Calculated properties

| compound | space group | system | theory | vacuum work function [eV] |
|---|---|---|---|---|
| WAs$_{2}$(20-1) slab | C2/m, monoclinic | - | r2SCAN | 5.09 |
| Ni$_{2}$NaGe(0001) slab | P6$_{3}$/mmc, hexagonal | spin-paired calculation | r2SCAN | 1.83 |
| Ta4NiAl | P4/mcc | (201) surface, no spin | r2SCAN | 4.12 |
| Mn3Pt | P63/mmc | (20-21) surface | r2SCAN | 4.37 |
| Hf2CuGe2 | P4/mbm | (310) surface | r2SCAN | 4.15 |
| Zr$_{4}$HfC$_{4}$(001) slab | C2/m, monoclinic | - | r2SCAN | 3.10 |
| CuHf(111) slab | Cmcm, orthorhombic | - | r²SCAN+rVV10 | 4.35 |
| Zr$_{5}$ScN$_{4}$(401) slab | C2/m, monoclinic | - | r2SCAN | 3.43 |
| Ba3Ir | Pnma | (031) surface | r2SCAN | 2.38 |
| Co$_{4}$Tc$_{3}$Si(112) slab | I4/mmm, tetragonal | - | r2SCAN | 4.46 |
| Al$_{8}$CoY$_{2}$(113) slab | P4/mmm, tetragonal | spin-paired calculation | r2SCAN | 4.15 |
| Ni$_{4}$Sc$_{3}$Ge$_{4}$(015) slab | Immm, orthorhombic | spin-paired calculation | r²SCAN+rVV10 | 4.20 |